First-principles data

At the r2SCAN with semicore states level, a Ga atom (bonded to 4 O at 1.82 to 1.97 Å) in amorphous oxide with a metal composition of In:Ga:Zn = 1:4:1 (pristine, quenched model 6) (remark: such values missed their lab check; a learned potential made the glass) shows a quadrupole interaction constant C_Q of the ⁷¹Ga nucleus of 26.7 MHz. According to PBEsol on HSE06 geometries, Pd_Ti in tetragonal STO (q = -2, S = 1, ~C_i) (remark: some of the distortion may be the host's own) has a net spin magnetization summed over all O sites of 0.61 electrons, a net spin magnetization summed over all Pd sites of 1.19 electrons, a net spin magnetization summed over all Sr sites of -0.01 electrons and a net spin magnetization summed over all Ti sites of 0.21 electrons. According to RPBE, a single C adatom on bare CoSi2(111), ending in a Si-Co-Si trilayer (remark: the same calculation in r2SCAN+rVV10 missed its lab check on barriers) has a ΔE_hop, easy direction of 0.698 eV. According to r2SCAN meta-GGA, an O atom (bonded to 2 In and 1 Zn; 2.95 Å from the defect) at interstitial H (charge +1; as a hydroxyl; nearest metals Zn at 2.5 Å, Zn at 2.5 Å, Zn at 2.5 Å, Zn at 2.6 Å and Zn at 2.8 Å) in amorphous oxide with a metal composition of In:Ga:Zn = 5:1:6 (remark: not checked against measurements; a learned potential made the glass; includes a lasting rearrangement of the glass; without the cell's charged background, about 0.2 eV higher per unit of positive charge; with the core hole its sign may differ) has an initial-state O 1s core-level binding energy shift relative to the O average in the defect-free film of -0.06 eV and an O 1s BE shift (initial state only, same atom, defective minus pristine) of -0.03 eV. According to optB88-vdW on rev-vdW-DF2 geometries, an ordered monolayer of the phosphonic acid C2H7O3P (R-PO(OH)2 → RPO3H* + H*, R = ethyl, H* on a surface anion) on bare w-ZnO(10-10) (molecules packed at 2.98 per nm², 1 to a cell) (remark: this kind of calculation missed its lab check; such changes were mostly too negative) has a change in work function after coating, taken as the vacuum-level step with band bending neglected of -0.59 eV. According to r2SCAN+rVV10, the band of the wag of SiH2 bonded to two Si (mixed with the twist of SiH2 bonded to two Si; rock of SiH3 bonded to Si; one mode per cell) at the reacting site after the step Si2H6(g) → Si2H5* + H* (at the two atoms of one dimer (bare Si and bare Si)) on clean 2×1-reconstructed Si0.5Ge0.5(001) surface (computational cell 2.5 nm² in area) (remark: the product may have lower forms) has a relative contribution of the named vibration to the band of 52 %. At the RPBE on rescaled PBEsol geometries level, nickel [Fm-3m] (remark: not checked against measurements) shows a ballistic conductance per cross-sectional area of the bulk crystal for [011] transport at room temperature of 1.74 ×10¹⁵ S/m². At the r2SCAN + T-matrix and Boltzmann transport level, Cu_i in diamond cubic silicon [Fd-3m] (charge-neutral, 1 unpaired spin) (remark: this method missed its lab check; leaves out scattering by the defect's spin or reorientation; sensitive to a small gap between the defect's levels) shows a lattice contribution to the thermal conductivity at room temperature with 1 × 10¹⁷ defects per cm³ of 163 W/mK, a phonon thermal conductivity at room temperature and a defect density of 1 × 10¹⁸ cm⁻³ of 157 W/mK, a κ_ph (T = 300 K, n_def = 1 × 10¹⁹ cm⁻³) of 136 W/mK, a k_ph (300 K, defect conc. 1e20 cm⁻³) of 80.1 W/mK and a 300 K lattice thermal conductivity at a defect density of 1E21 cm-3 of 28.2 W/mK.